Simulation summary

CaFe₈In₄V₂O₂₄ [P3̄m1] by r2SCAN+U => formation energy per atom -1.96 eV atom⁻¹
Ti₅O₈ [R3] by r2SCAN+U => formation energy per atom -3.16 eV atom⁻¹
TiW2Ni [Pmma] by DFT (r2SCAN) => formation energy per atom -0.20 eV atom⁻¹
Co₂Al₂S₅ [P3m1] by r2SCAN+rVV10 => formation energy per atom -0.84 eV atom⁻¹
Li₂Ba₄TiTcO₆F₆ [I4/mmm] by r2SCAN+rVV10 => formation energy per atom -3.37 eV atom⁻¹
LaCoInO5 [P21/c] by r2SCAN+U => formation energy per atom -2.12 eV atom⁻¹
Cu3BeO4 [P42/mmc] by r2SCANh => formation energy per atom -1.34 eV atom⁻¹
N₃S₄Cl [Cmcm] by r2SCAN+rVV10 => formation energy per atom 0.33 eV atom⁻¹
silver orthovanadate [P4̄2₁c] by DFT (r2SCAN) => formation energy per atom -1.21 eV atom⁻¹
Hf₅MnSn₃ [P6₃/mcm] by DFT (r2SCAN) => formation energy per atom -0.32 eV atom⁻¹
niobium dinitride [Cmce] by DFT (r2SCAN) => formation energy per atom -0.56 eV atom⁻¹
Hf3BN5 [Pnma] by DFT (r2SCAN) => formation energy per atom -1.72 eV atom⁻¹